Computed values

DFT (r2SCAN) predicts that a 2D sheet of TaSnSe4 (C2/m, no. 12) (1 ML) (remark: doubtful: it includes the strain energy of another functional's geometry) has an E_f of -0.62 eV/atom. DFT (r2SCAN) gives Zr substituting for Ti in Cs2Ag2TiS4 (P42/mcm) (1 in 4) an energy of substitution of -0.38 eV. mBEEF gives a (110) film of ThIrBi (about 7 Å thick) a workfunction of 3.74 eV. DFT (LDA) predicts that an Al_{Co} center in B2 ScCo (site fraction 1/16) (remark: doubtful: the moment doesn't fit the electron count, so bands are partly filled on this k-mesh) has a total spin moment m_s of the cell of 0.546 Bohr magnetons and a largest local spin magnetic moment μ_spin of 0.201 Bohr magnetons. RS-DDH predicts that ordered In0.5Ga0.25Al0.25Sb (P-4m2, no. 115) has a computed largest energy gap near the Fermi level of 0.449 eV and a computed HOMO-LUMO gap of 0.449 eV. DFT (r2SCAN) gives a neutral W_{Nb} center (next to 8 Nb) in Nb5W (Cmmm, no. 65) (24-atom simulation cell, Nb-rich chemical potentials) an E_form of 0.04 eV. DFT-PBEsol predicts that Se substituting for O in Mg2ZrO4 (I41/amd) (1 in 16) has a computed largest energy gap near the Fermi level of 2.775 eV and a computed HOMO-LUMO gap of 2.775 eV. M05-2X gives a Se_{Al} center in ZnAl2O4 spinel (site fraction 1/16) a total spin moment m_s of the cell of 1 Bohr magnetons and a largest local spin magnetic moment μ_spin of 0.470 Bohr magnetons. DFT (r2SCAN) gives Cu3BiS4 (I-42m, no. 121) an electronic DOS in a window of about ±0.4 eV centered on the Fermi energy of 0.590 states/eV per atom. rev-vdW-DF2 predicts that a sheet of ZnSnO3 (R3m) (3 layers) (remark: doubtful) has a workfunction of 5.58 eV. hybrid DFT (HSE06) gives a neutral Se-on-In antisite in a sheet of InSe2 (24-atom cell) a computed largest energy gap near the Fermi level of 0.705 eV and a computed HOMO-LUMO gap of 0.000 eV. DFT (LDA) predicts that a neutral Va_{Ti} center in BaCa2Ti2H14 (I4/mmm, no. 139) (38-atom supercell, referenced to the pure elements) (remark: doubtful: it includes the strain energy of another functional's geometry) has an E_form of 5.67 eV. DFT-PBEsol predicts that the (311) face of IrSn2 (Fm-3m, no. 225) (7.7 Å thick film) has an electronic DOS in a window of about ±0.2 eV centered on the Fermi energy of 0.756 states/eV per atom. r²SCAN+rVV10 predicts that a neutral Va_{Al} center (site 2 of 3) in ordered In0.5Ga0.125Al0.375N (Cm, no. 8) (32-atom supercell) (remark: doubtful: the cell, or its vacuum, may be too small for this result) has a total spin moment m_s of the cell of 1 Bohr magnetons and a largest local spin magnetic moment μ_spin of 0.699 Bohr magnetons. MS-B86bl predicts that a Se_{S} center (next to 1 Mo and 2 W) in a sheet of ordered W0.5Mo0.5STe (site fraction 1/12) (remark: doubtful) has an ionization energy of 4.37 eV. r²SCAN+rVV10 gives the (110) face of Ti3TaCoAl5 (P4mm, no. 99) (4.0 Å thick film) (remark: doubtful: it includes the strain energy of another functional's geometry) a specific surface energy of 1.98 J/m^2. hybrid DFT (HSE06) predicts that the (100) surface of SrIr2SnSb (P4/nmm) (6.6 Å film) has a workfunction of 3.75 eV. DFT-PBEsol predicts that the (111) face of AuCu3-type YTl3 (Pm-3m, no. 221) (10.8 Å thick film) (remark: doubtful) has an electronic DOS in a window of about ±0.2 eV centered on the Fermi energy of 0.629 states/eV per atom. r²SCAN+SOC gives a Hf_{Sc} center in LaScTiIr2 (I-4m2, no. 119) (site fraction 1/5) an energy of substitution of -0.07 eV. SevenNet-0 (machine-learned potential) predicts that Y3Cu4Si3Ge (Imm2, no. 44) has an E_f of -0.66 eV/atom. N12 gives the (10-11) face of PdNi2Si4 (R-3m, no. 166) (12.6 Å thick film) a computed bandgap of 0.00 eV. AM05 gives Ba2FeTaO6 (P4/mmm, no. 123) (remark: not the ground state) an electronic DOS in a window of about ±0.4 eV centered on the Fermi energy of 0.210 states/eV per atom, a near-E_F spin polarization of -42.80 % and a largest local spin magnetic moment μ_spin of 3.347 Bohr magnetons. DFT (r2SCAN) gives a Te_{Sb} center (site 3 of 5) in Ga4Al2AsSb5 (P3m1, no. 156) (site fraction 1/20) a unit-cell edge length a of 4.312 Å, a lattice constant c of 21.07 Å, a mean dopant–neighbour distance over the 4 closest atoms of 2.761 Å and a relative variation of the volume per atom of 0.745 %. DFT-PBEsol predicts that Fe4Ir7Ni (P-3m1, no. 164) has a unit-cell edge length a of 2.661 Å and a lattice constant c of 25.27 Å.